Computed values

When K₅CoSeO₂ (P4/mmm) is calculated with DD-r2SCANH, the computed electronic band gap is 2.9 eV.